r²SCAN gives Mn<sub>2</sub>Gd<sub>2</sub>Si<sub>2</sub>C (space group #12) a shear modulus of 68 GPa and a Young's modulus of 165 GPa.

a calculation of effective masses (r2SCAN on HSE06's structure, without spin-orbit coupling) predicts that SnTi<sub>3</sub>O<sub>8</sub> (space group #71) has an electron density-of-states effective mass of 1.42 m0, a m*<sub>DOS</sub>,h of 2.01 m0, an average hole effective mass of 1.95 m0, a smallest splitting between the lowest and next conduction bands near the conduction band minimum of 0.14 eV, an electron effective mass in the lightest direction of 0.73 m0 and a largest principal value of the conduction-band effective mass tensor of 5.73 m0.

r2SCAN+U gives BaV8O16 (space group P-1) (remark: the magnetic order is undecided) a magnetic moment per atom of 0.40 μB/atom.

r2SCAN+rVV10, from the Fermi surface gives GaCu<sub>3</sub>Ca<sub>4</sub> (space group #25) a mean plasma energy ħω_p of 3.81 eV.

the RPA on formation and cohesion (on r2SCAN's orbitals) gives ZrYB<sub>4</sub> (space group #191) a cohesive energy in the random-phase approximation of 6.29 eV per atom.

r2SCAN+rVV10 predicts that Bi<sub>2</sub>Rh<sub>3</sub>La<sub>2</sub> (space group #59) has a calculated density of 9.97 g/cm^3, a ΔE vs. competing phases of -47 meV atom⁻¹, a cohesive energy of 5.24 eV per atom and a DOS at the Fermi level of 0.51 per eV per atom.

strained cells' stresses (r2SCAN+rVV10) predicts that chalcopyrite CuGaS2 (space group I-42d) (temperature: 600, bands: hse06, carriers: electrons, doping: 19) has a longitudinal modulus M passed to AMSET of 142 GPa.

a fit to the RPA's screening (on r2SCAN's bands) gives ZB GaAs a screening parameter μ of 1.20 Å⁻¹.

r2SCAN+rVV10 gives ErCsS<sub>2</sub> (space group #166) a calculated density of 5.41 g/cm^3 and a ΔE vs. competing phases of -85 meV atom⁻¹.

r²SCAN predicts that Ru<sub>5</sub>Ta (space group #189) has a resistivity × mean free path (ρλ) of 7.7 10⁻¹⁶ Ω m², a ρ<sub>0λ</sub> along the optimal transport axis of 7.1 10⁻¹⁶ Ω m², a ρ<sub>0λ</sub> along the worst transport axis of 8.0 10⁻¹⁶ Ω m² and a charge-current spin polarization P<sub>j</sub> (majority spin positive) of 0.00 %.

HSE06 gives MnZnO<sub>3</sub> (space group #148) a calculated band gap of 3.35 eV.

r2SCAN, for the best-conducting or the mean polarisation predicts that AlZr<sub>3</sub>C (space group #63) (remark: above a zero of ε1 at 1.76 eV that is too damped to count) has a lowest plasmon energy (best-conducting or mean polarization) of 17.01 eV.

r²SCAN gives K2PtC2 (space group P-3m1) a highest principal lattice thermal conductivity (LTC) at 300 K from an r2SCAN phonon BTE calculation of 21.07 W/m·K.

G₀W₀@r2SCAN predicts that GaBa (space group #166) has an excited-electron lifetime at 2 eV from one-shot GW of 2.28 fs, a G0W0 electron inelastic mean free path at 2 eV of 1.0 nm, a G0W0 electron inelastic mean free path at 5 eV of 0.5 nm, a G0W0 quasiparticle lifetime of holes 2 eV below the Fermi level of 1.7 fs and a hole λ<sub>inel</sub> (2 eV, G₀W₀) of 0.9 nm.

strained cells' stresses (r2SCAN) predicts that PtSnTe (space group P213) has a longitudinal modulus M passed to AMSET of 188 GPa.

r2SCAN+U gives Mo<sub>2</sub>Ca<sub>3</sub>O<sub>7</sub> (space group #9) a heat of formation of -2.74 eV per atom.

r²SCAN gives Ti<sub>3</sub>CoSe<sub>6</sub> (space group #148) a V/N of 19.9 Å³ per atom.

HSE06, with r2SCAN's spin-orbit correction predicts that α-La<sub>2</sub>S<sub>3</sub> has a calculated energy gap of the photodiode's absorbing layer of 1.57 eV.

r²SCAN gives MnCaGe (space group #129) a calculated band gap of 0.25 eV.

r2SCAN+U gives fluorite CeO<sub>2</sub> a calculated band gap of 2.20 eV. Measurements on it find a band gap of 3.2 eV (bulk).

Meep, on r2SCAN gives AlFe<sub>8</sub>Nb<sub>3</sub> (space group #156) a 365 nm extinction ratio as a wire-grid polarizer of 36.3 dB and a WGP transmission T (λ = 365 nm) of 66 %.

HSE06 predicts that TaMg<sub>2</sub>N<sub>3</sub> (space group #36) has a calculated band gap of 4.23 eV.

linear response in r2SCAN gives Cd<sub>6</sub>Ba<sub>2</sub>Ge<sub>3</sub> (space group #189) an electron-phonon coupling constant λ of 0.43.

r²SCAN predicts that Ti<sub>4</sub>MgN<sub>5</sub> (space group #71) has a bulk elastic modulus of 268 GPa.